Calculated properties

Crystal	Space group	Case	measured	Theory	Remark	Result
In3Al2As5	I-4m2, no. 119	-	-	HSE06 hybrid DFT	-	calculated max. energy gap near EF 1.127 eV; calculated gap between the highest occupied and lowest unoccupied levels 1.127 eV
Ca6S5	C2/m, no. 12	(010) face, 11.9 Å slab	-	GGA-PBEsol	-	γ_surf 0.96 J m-2
MgIrO4	Pnc2, no. 30	O-site S (next to 2 Ir and 1 Mg), site fraction 1/16	-	r2SCAN meta-GGA	-	DOS within ~0.4 eV of EF 0.639 states/eV per atom
PtPd3Ga4	R3, no. 146	Ga-site Al (next to 6 Ga, 6 Pd and 1 Pt), site fraction 1/16	-	r2SCAN meta-GGA	-	substitution energy E_sub -0.55 eV
Y2RuFe3	P6_3/mmc, no. 194	(10-10) face, 4.4 Å slab	-	GGA-PBEsol	-	net spin moment 1.22 μ_B/atom
CuBC4N4	P-43m, no. 215	-	-	GW (G0W0 from HSE06)	-	calculated max. energy gap near EF 5.883 eV; calculated gap between the highest occupied and lowest unoccupied levels 5.883 eV
IrPt8	I4/mmm	(001) surface, 7.8 Å film	-	DFT-LDA	-	DOS within ~0.2 eV of EF 1.708 states/eV per atom
Nb3Mn8Si	P3m1, no. 156	neutral Mn monovacancy (next to 6 Mn), 36-atom supercell	-	r2SCAN+rVV10	doubtful	DOS within ~0.4 eV of EF 0.849 states/eV per atom; spin polarisation of the electronic states near the Fermi level -12.16 %; net μ_spin per cell 27.63 μB; largest single-site spin moment (m_max) 3.061 μB
2H-YCuO2	-	Y-site Sr, site fraction 1/8	undoped YCuO2 (phase not stated): optical gap = 3.5 eV	vdW-DF3-opt1	-	calculated max. energy gap near EF 2.787 eV; calculated gap between the highest occupied and lowest unoccupied levels 0.000 eV
NiAs-type MgSe	P6_3/mmc, no. 194	(11-20) face, 11.5 Å slab	bulk MgSe (zinc blende, F-43m): band gap = 4.05 eV (300 K)	HSE06 hybrid DFT	-	calculated Eg 3.09 eV
Th7Te12	P-6, no. 174	neutral Te monovacancy (site 3 of 4), 38-atom supercell	-	r2SCAN meta-GGA	-	mean outward relaxation of the nearest neighbours around the defect 0.011 Å; max. displacement of host atoms 0.326 Å
ScAg8	I4/mmm, no. 139	(110) face, 18.3 Å slab	-	HSE06 hybrid DFT	-	DOS within ~0.2 eV of EF 0.383 states/eV per atom
L12 TiRh3	-	Ti-site Ge, site fraction 1/8	-	MS-B86bl	doubtful: it includes the strain energy of another functional's geometry	substitution energy E_sub 1.46 eV
GeSi4	I4_1/amd, no. 141	(001) face, 6.8 Å slab, dangling bonds saturated with H	-	GGA-PBEsol	-	calculated direct band gap 1.486 eV
Fe2Co3Ni2	R3m	-	-	GGA-PBEsol	-	lowest optical-branch frequency at the BZ center (negative for an imaginary mode) 56.01 cm⁻¹
Cs3Rb2I5	C2/m, no. 12	-	-	DFT-LDA	-	calculated direct band gap 3.479 eV
ScAgAl	P-62c, no. 190	-	-	HSE06 hybrid DFT	-	DOS within ~0.4 eV of EF 0.300 states/eV per atom
Pb12S10TeSe	C2/m	-	-	HSE06 hybrid DFT	-	alloy formation enthalpy from the C2/m parent compounds Pb6S5Te and Pb6S5Se 0.587 meV per atom
Ca3Pd2Sn3	C2/m, no. 12	(010) face, 11.5 Å slab	-	GGA-PBEsol	-	γ_surf 1.16 J m-2
La3GaO	R-3m, no. 166	O-site N, site fraction 1/7	-	GGA-PBEsol	-	DOS within ~0.4 eV of EF 0.664 states/eV per atom
In2GaAl2B3P8	P222, no. 16	-	-	r2SCAN meta-GGA	-	electron band mass 0.40 mₑ
WB2	R-3m, no. 166	W-site Ti, 7.14% Ti substitution	-	GGA-PBEsol	-	DOS within ~0.4 eV of EF 0.279 states/eV per atom
InSbSe3	-	In-site Ti in a sheet, site fraction 1/4	-	r2SCAN meta-GGA	-	cell length b 6.867 Å; vertical distance between the top and bottom atoms 6.967 Å; mean distance between the dopant and its 6 nearest neighbours 2.675 Å
InCdGaF6	P312, no. 149	neutral H at an interstitial site, 27-atom supercell	-	GGA-PBEsol	-	net μ_spin per cell 1 μB; largest single-site spin moment (m_max) 0.202 μB
MoGeSi	P4/nmm, no. 129	(100) face, 8.5 Å slab	-	GGA-PBEsol	-	DOS within ~0.2 eV of EF 0.511 states/eV per atom
Cd3Zn2S2Te3	Imm2	-	-	PET-OMAD-S (machine-learned potential)	-	polycrystalline shear modulus in the Voigt-Reuss-Hill approximation 17.40 GPa; E_VRH 46.88 GPa; Poisson's ratio (Voigt–Reuss–Hill average) 0.347; longitudinal sound velocity vl (polycrystalline) 3.677 km/s; transverse elastic wave velocity in the polycrystal 1.778 km/s; ΘD (elastic) 196.8 K
RhSb3Se3S5	Cm, no. 8	-	-	r2SCAN+D3(BJ)	-	mean separation ⟨d⟩ between sulfur and its 3 closest neighbors 2.533 Å; mean separation ⟨d⟩ between selenium and its 3 closest neighbors 2.698 Å
AgRh5Co6Al4	Cm, no. 8	-	-	HSEsol	-	DOS within ~0.4 eV of EF 0.219 states/eV per atom; spin polarisation of the electronic states near the Fermi level -13.32 %; largest single-site spin moment (m_max) 2.362 μB
BaCu4As2	R-3m, no. 166	(10-10) face, 3.6 Å slab	-	r2SCAN meta-GGA	-	γ_surf 0.97 J m-2
CoMn	Pm-3m, no. 221	-	-	GGA-PBEsol	-	calculated Eg 0.00 eV
CaSb	P6_3/mmc, no. 194	(10-10) face, 8.2 Å slab	-	HISS	-	ionisation energy 3.23 eV
tetragonal Nb4N3	-	Nb-site Pb (5-fold site), site fraction 1/20	-	HSE06 hybrid DFT	-	DOS within ~0.4 eV of EF 0.303 states/eV per atom